DFT results

According to PBEsol, orthorhombic Hg3BeS4 [Amm2, no. 38] has an atomic volume of 22.3 Å³/atom.
At the HSE06 level, tetragonal RbNaLiNiO2 [I-4m2, no. 119] (cell parameters taken from KNaLiNiO2) shows a maximum local spin moment of 0.800 Bohr magnetons.
According to PET-OMAD-S (machine-learned potential), InPbSb [P63mc] (+1.5% biaxial strain in the (0001) plane) has an energy relative to the unstrained structure of 1.682 meV per atom and a mean in-plane stress (negative in compression) of 0.586 GPa.
At the PBEsol level, tetragonal Ba2Ag4CuGe3 [P-4m2, no. 115] ((001) biaxial strain, ε = +0.5%) shows a reflectance R at λ = 589 nm of 55.21 %, an index of refraction at 589 nm of 2.158, an extinction coefficient at 589 nm of 3.050, an index of refraction at 193 nm of 1.127 and an extinction coefficient at 193 nm of 1.801.